First-principles data

With r²SCAN, we obtain for LaNbReO6 (C2/m, No. 12) a magnetization M of 0.0 Bohr magnetons per atom.

With r²SCAN, we obtain for K2MgV2O7 (P42/mnm, No. 136) a crystal density of 2.64 g/cm3, a signed distance to the hull of all other phases (positive above) of -3 meV atom⁻¹ and a crystal binding energy relative to isolated atoms of 5.36 eV/atom.